DFT results

Na₂OsO₄ (space group P6̄2m, hexagonal), electron transport | r2SCAN+SOC (remark: The undoped crystal's own electrons and holes change the coefficient by 10 μV/K or more up to 10¹⁸ per cm³ at 300 K, up to 10²⁰ at 600 K and up to 10²¹ at 900 K, and the second set's often at heavier doping and lower temperature too. Those values, of which some even have their sign reversed, hang on the gap, and on giving electrons and holes the same relaxation time. r2SCAN usually makes a gap too narrow. HSE06 gives these bands a gap of 1.79 eV; The electrons are so heavy that they may hop rather than move in bands, which the calculation assumes) | highest power factor over relaxation time (300 K) 4.4 ×10¹⁰ W/(m K² s) | highest power factor over relaxation time (600 K) 7.5 ×10¹⁰ W/(m K² s) | highest power factor over relaxation time (900 K) 3.3 ×10¹⁰ W/(m K² s)
CuScS₂ (space group P3m1, trigonal), p-type carriers | HSE06+SOC | highest power factor over relaxation time (300 K) 14 ×10¹⁰ W/(m K² s) | highest power factor over relaxation time (600 K) 36 ×10¹⁰ W/(m K² s) | highest power factor over relaxation time (900 K) 64 ×10¹⁰ W/(m K² s)
Mg₅TeSe₄ (space group I4̄m2, tetragonal), electron transport | HSE06+SOC | highest power factor over relaxation time (300 K) 1.9 ×10¹⁰ W/(m K² s) | highest power factor over relaxation time (600 K) 5.1 ×10¹⁰ W/(m K² s) | highest power factor over relaxation time (900 K) 8.8 ×10¹⁰ W/(m K² s)
rock-salt KBr (space group Fm-3m), holes | HSE06+SOC | highest power factor over relaxation time (300 K) 10 ×10¹⁰ W/(m K² s) | highest power factor over relaxation time (600 K) 25 ×10¹⁰ W/(m K² s) | highest power factor over relaxation time (900 K) 33 ×10¹⁰ W/(m K² s)
1:2 ordered perovskite barium calcium tantalate, electron transport | HSE06+SOC | highest power factor over relaxation time (with a coefficient of at least 100 microvolt per K, 300 K) 11 ×10¹⁰ W/(m K² s)
In₂Se₂S (space group I4₁md, tetragonal), p-type carriers | r2SCAN+SOC | highest power factor over relaxation time (300 K) 15 ×10¹⁰ W/(m K² s) | highest power factor over relaxation time (600 K) 37 ×10¹⁰ W/(m K² s) | highest power factor over relaxation time (900 K) 48 ×10¹⁰ W/(m K² s)
CaCO₃ (calcium carbonate) (space group P321, trigonal), electron transport | HSE06+SOC | highest power factor over relaxation time (300 K) 6.1 ×10¹⁰ W/(m K² s) | highest power factor over relaxation time (600 K) 17 ×10¹⁰ W/(m K² s) | highest power factor over relaxation time (900 K) 24 ×10¹⁰ W/(m K² s)
Cd₄BeS₅ (space group I4̄, tetragonal), p-type carriers | HSE06+SOC | highest power factor over relaxation time (300 K) 16 ×10¹⁰ W/(m K² s) | highest power factor over relaxation time (600 K) 42 ×10¹⁰ W/(m K² s) | highest power factor over relaxation time (900 K) 61 ×10¹⁰ W/(m K² s)
KPF₆ (potassium hexafluorophosphate) (space group R3̄, rhombohedral), electron transport | r2SCAN+SOC | highest power factor over relaxation time (300 K) 3.3 ×10¹⁰ W/(m K² s) | highest power factor over relaxation time (600 K) 9.1 ×10¹⁰ W/(m K² s) | highest power factor over relaxation time (900 K) 16 ×10¹⁰ W/(m K² s)
PbS (lead(II) sulfide) (space group Pnma, orthorhombic), p-type carriers | HSE06+SOC | highest power factor over relaxation time (with a coefficient of at least 100 microvolt per K, 300 K) 11 ×10¹⁰ W/(m K² s) | highest power factor over relaxation time (with a coefficient of at least 100 microvolt per K, 600 K) 41 ×10¹⁰ W/(m K² s)
KTlO (space group C2/m, monoclinic), electron transport | r2SCAN+SOC | highest power factor over relaxation time (300 K) 5.4 ×10¹⁰ W/(m K² s) | highest power factor over relaxation time (600 K) 14 ×10¹⁰ W/(m K² s) | highest power factor over relaxation time (900 K) 24 ×10¹⁰ W/(m K² s)
Ca₅As₃F (space group I4/mcm, tetragonal), electron transport | r2SCAN+SOC | highest power factor over relaxation time (with a coefficient of at least 100 microvolt per K, 300 K) 11 ×10¹⁰ W/(m K² s)
Sn4SeS3 (space group Pm), electrons | HSE06+SOC | highest power factor over relaxation time (with a coefficient of at least 100 microvolt per K, 300 K) 4.4 ×10¹⁰ W/(m K² s) | highest power factor over relaxation time (with a coefficient of at least 100 microvolt per K, 600 K) 36 ×10¹⁰ W/(m K² s)
BaBi₆O₄(PO₄)₄ (space group P1̄, triclinic), p-type carriers | r2SCAN+SOC | highest power factor over relaxation time (300 K) 7.8 ×10¹⁰ W/(m K² s) | highest power factor over relaxation time (600 K) 11 ×10¹⁰ W/(m K² s) | highest power factor over relaxation time (900 K) 12 ×10¹⁰ W/(m K² s)
Ag₃SbO₄ (space group P4₁22, tetragonal), electron transport | r2SCAN+SOC (remark: The undoped crystal's own electrons and holes change the coefficient by 10 μV/K or more up to 10¹⁸ per cm³ at 300 K, up to 10¹⁹ at 600 K and up to 10¹⁹ at 900 K, and the second set's often at heavier doping and lower temperature too. Those values hang on the gap, and on giving electrons and holes the same relaxation time. r2SCAN usually makes a gap too narrow. HSE06 gives these bands a gap of 1.04 eV) | highest power factor over relaxation time (300 K) 2.6 ×10¹⁰ W/(m K² s) | highest power factor over relaxation time (600 K) 7.2 ×10¹⁰ W/(m K² s) | highest power factor over relaxation time (900 K) 13 ×10¹⁰ W/(m K² s)
Sr₃YRhO₆ (space group R3̄c, rhombohedral), electron transport | HSE06+SOC | highest power factor over relaxation time (300 K) 18 ×10¹⁰ W/(m K² s) | highest power factor over relaxation time (600 K) 24 ×10¹⁰ W/(m K² s) | highest power factor over relaxation time (900 K) 24 ×10¹⁰ W/(m K² s)
Ba2TiO4 (space group I4/mmm), electrons | r2SCAN+SOC | highest power factor over relaxation time (300 K) 8.7 ×10¹⁰ W/(m K² s) | highest power factor over relaxation time (600 K) 17 ×10¹⁰ W/(m K² s) | highest power factor over relaxation time (900 K) 24 ×10¹⁰ W/(m K² s)
ZnZrNb₂O₈ (space group P2, monoclinic), p-type carriers | HSE06+SOC | highest power factor over relaxation time (300 K) 14 ×10¹⁰ W/(m K² s) | highest power factor over relaxation time (600 K) 23 ×10¹⁰ W/(m K² s) | highest power factor over relaxation time (900 K) 25 ×10¹⁰ W/(m K² s)
Li₅TaO₅ (space group C2/m, monoclinic), electron transport | r2SCAN+SOC | highest power factor over relaxation time (300 K) 19 ×10¹⁰ W/(m K² s) | highest power factor over relaxation time (600 K) 37 ×10¹⁰ W/(m K² s) | highest power factor over relaxation time (900 K) 54 ×10¹⁰ W/(m K² s)
Sr₂Pd₃O₈ (space group R3̄m, rhombohedral), electron transport | HSE06+SOC | highest power factor over relaxation time (300 K) 22 ×10¹⁰ W/(m K² s) | highest power factor over relaxation time (600 K) 30 ×10¹⁰ W/(m K² s) | highest power factor over relaxation time (900 K) 32 ×10¹⁰ W/(m K² s)
CsSb(PO₄)₂ (space group P3̄, trigonal), electron transport | HSE06+SOC | highest power factor over relaxation time (300 K) 3.9 ×10¹⁰ W/(m K² s) | highest power factor over relaxation time (600 K) 8.3 ×10¹⁰ W/(m K² s) | highest power factor over relaxation time (900 K) 10 ×10¹⁰ W/(m K² s)
Ba2YCu5S6 (space group C2/m), electrons | HSE06+SOC | highest power factor over relaxation time (300 K) 6.3 ×10¹⁰ W/(m K² s) | highest power factor over relaxation time (600 K) 13 ×10¹⁰ W/(m K² s) | highest power factor over relaxation time (900 K) 23 ×10¹⁰ W/(m K² s)
Ca4NF5 (space group Immm), electrons | r2SCAN+SOC | highest power factor over relaxation time (300 K) 3.1 ×10¹⁰ W/(m K² s) | highest power factor over relaxation time (600 K) 8.4 ×10¹⁰ W/(m K² s) | highest power factor over relaxation time (900 K) 15 ×10¹⁰ W/(m K² s)
AlSbO₄ (aluminum antimonate) (space group Cmmm, orthorhombic), electron transport | r2SCAN+SOC | highest power factor over relaxation time (300 K) 2.4 ×10¹⁰ W/(m K² s) | highest power factor over relaxation time (600 K) 6.5 ×10¹⁰ W/(m K² s) | highest power factor over relaxation time (900 K) 12 ×10¹⁰ W/(m K² s)